Computed values

Calculations on GaYO3 (space group P6_3/mmc) with DFT-LDA (remark: doubtful: it includes the strain energy of another functional's geometry) yield an energy relative to the Pnma structure of 45.32 meV/atom.
With r2SCAN+rVV10, we obtain for alpha-Ca2SiO4 (space group P-3m1) (remark: doubtful: it includes the strain energy of another functional's geometry) an energy relative to the Pnma structure of 120.0 meV/atom.
With GGA-PBEsol, we obtain for NbPO5 (space group P4/nmm) (started as P4/nmm) an energy relative to the Pnma structure of 19.10 meV/atom.
Calculations on rock-salt SnSe (space group Fm-3m) with rev-vdW-DF2 (remark: doubtful) yield an energy relative to the Pnma structure of -4.94 meV/atom.
With MACE-MPA-0 (machine-learned potential), we obtain for CaCO3 (space group P321) an energy relative to the Pnma structure of -6.13 meV/atom.
Calculations on TiO2(B) (space group C2/m) with PBE+U (remark: doubtful: it includes the strain energy of another functional's geometry) yield an energy relative to the Pnma structure of -29.68 meV/atom.
Calculations on GeS (space group P6_3mc) with rev-vdW-DF2 yield an energy relative to the Pnma structure of 202.6 meV/atom.
With GGA-PBE, we obtain for α-PbCsI3 (space group Pm-3m) (remark: doubtful: it includes the strain energy of another functional's geometry) an energy relative to the Pnma structure of 36.81 meV/atom.
Calculations on GeF2 (space group Fm-3m) with PET-MAD-S 1.6 (machine-learned potential) (remark: doubtful: it includes the strain energy of another functional's geometry) yield an energy relative to the Pnma structure of 248.5 meV/atom.
With MACE-MPA-0 (machine-learned potential), we obtain for HfSi (space group Pm-3m) an energy relative to the Pnma structure of 521.3 meV/atom.
With DFT-LDA, we obtain for PbCsBr3 (space group I4/mcm) (remark: doubtful: it includes the strain energy of another functional's geometry) an energy relative to the Pnma structure of 21.11 meV/atom.
Calculations on CaCo2O4 (space group Fd-3m) with MS2 (remark: doubtful: it includes the strain energy of another functional's geometry) yield an energy relative to the Pnma structure of 89.64 meV/atom.
With PET-OMat-S (machine-learned potential), we obtain for CoP (space group Fm-3m) an energy relative to the Pnma structure of 530.2 meV/atom.
With SevenNet-l3i5 (machine-learned potential), we obtain for ZrSrO3 (space group Imma) an energy relative to the Pnma structure of 4.92 meV/atom.
Calculations on KTaO3 (space group Cmcm) with r²SCAN yield an energy relative to the Pnma structure of -14.27 meV/atom.
Calculations on cinnabar-type HgO with r²SCAN (remark: doubtful: it includes the strain energy of another functional's geometry) yield an energy relative to the Pnma structure of 3.52 meV/atom.
Calculations on PdSi (space group I4/mcm) with GGA-PBE (remark: doubtful: it includes the strain energy of another functional's geometry) yield an energy relative to the Pnma structure of 132.1 meV/atom.
Calculations on MnLiPO4 (space group Fdd2) with MACE-MPA-0 (machine-learned potential) (remark: not the ground state) yield an energy relative to the Pnma structure of 42.30 meV/atom.
With GGA-PBE, we obtain for TaLiO3 (space group P4/mbm) an energy relative to the Pnma structure of -17.65 meV/atom.
Calculations on BaI2 (space group P-62m) with r²SCAN (remark: doubtful: it includes the strain energy of another functional's geometry) yield an energy relative to the Pnma structure of 3.04 meV/atom.
Calculations on BiF3 (space group P63/mmc) with SevenNet-0+D3(BJ) (machine-learned potential) yield an energy relative to the Pnma structure of 33.10 meV/atom.
With MACE-MPA-0 (machine-learned potential), we obtain for CaCl2-type VO2 an energy relative to the Pnma structure of -30.65 meV/atom.
With MS2, we obtain for PtSi (space group F-43m) (remark: doubtful: it includes the strain energy of another functional's geometry) an energy relative to the Pnma structure of 443.5 meV/atom.
With MACE-MPA-0 (machine-learned potential), we obtain for MnAs (space group P63/mmc) (started as P63/mmc) an energy relative to the Pnma structure of 25.24 meV/atom.